DFT results

ScBi2FeO6 in R3, +2% biaxial strain in the (0001) plane
functional: PBE+U
magnetization M: 0.50 μB/atom

TlInCo4 in P-6m2, hexagonal, external pressure of 2 GPa
functional: AM05
magnetization M: 0.64 μB/atom

Ni2Rb3KO4 in Amm2, orthorhombic, (001)-plane biaxial strain: +1.2%
functional: WC
magnetization M: 0.40 μB/atom

CuCo in P-6m2, hexagonal, (11-20)-plane biaxial strain: -2.4%
functional: DFT-LDA
magnetization M: 0.71 μB/atom

PtFeMn in Fmm2, orthorhombic, [001] axis strained by -4.5%, remaining dimensions unchanged
functional: DFT (PBE)
magnetization M: 0.00 μB/atom

Ni8CoFe3 in P2/m, monoclinic
functional: DFT (PBEsol)
magnetization M: 1.22 μB/atom

CeB3C3 in R3m, rhombohedral
functional: DFT (PBE)
magnetization M: 0.04 μB/atom

CrBe12 in I4/mmm, tetragonal
functional: DFT (PBEsol)
magnetization M: 0.10 μB/atom
experiment: saturation moment per atom 0.023 μB (Mn12Th type)

Ni4CoFe5 in P2/m, monoclinic
functional: DFT (PBE)
magnetization M: 1.69 μB/atom

WNi2Sb in Fm-3m, cubic
functional: r2SCAN meta-GGA
magnetization M: 0.37 μB/atom

MnLiO2 in P2/c, monoclinic, strained +1.5% in shear between [001] and [010]
functional: DFT (PBE)
magnetization M: 0.00 μB/atom

BiFe in Cmcm, orthorhombic
functional: DFT (PBE)
remark: not the ground state
magnetization M: 0.00 μB/atom

Co2NiB in Pnma, orthorhombic, (001)-plane biaxial strain: +2.25%
functional: DFT (PBEsol)
magnetization M: 0.62 μB/atom

L10 FeNi in P4/mmm
functional: DFT (PBE)
magnetization M: 1.58 μB/atom
experiment: Fe0.5Ni0.5 (alloy, Fm-3m): saturation moment per atom 1.56 μB (single crystal, 300 K, disordered, volume magnetization)

Ni4PdCoFe2 in Pmmm, orthorhombic
functional: DFT-LDA
magnetization M: 1.26 μB/atom

Ni3PtCo3Fe in P-4m2, tetragonal, +1.6% [001] uniaxial strain
functional: vdW-DF-C09
magnetization M: 1.22 μB/atom

B2 AlCo, fixed CoFe cell
functional: r2SCAN meta-GGA
magnetization M: 0.07 μB/atom

FeMg3Si2O8 in Pmc21, orthorhombic
functional: SCAN
magnetization M: 0.29 μB/atom

ZnMn2Ti2O8 in Cmce
functional: PBE+U
magnetization M: 0.61 μB/atom

Ni2CoMn in Pmmm, orthorhombic, -3.6% [100] uniaxial strain
functional: r2SCAN meta-GGA
magnetization M: 0.00 μB/atom

V2GdLaO6 in P4/mmm, tetragonal
functional: DFT (PBE)
remark: not the ground state; doubtful: a reported test of magnetic order or of stability may not show what is said of it
magnetization M: 0.89 μB/atom

RuCo in P4/nmm, tetragonal
functional: DFT (PBE)
magnetization M: 0.62 μB/atom

NiLa2SiO6 in P4/mmm, tetragonal
functional: r2SCAN meta-GGA
remark: not the ground state
magnetization M: 0.20 μB/atom

SnFe3Ge2 in P-6m2, spins ferromagnetic
functional: DFT (PBEsol)
magnetization M: 0.71 μB/atom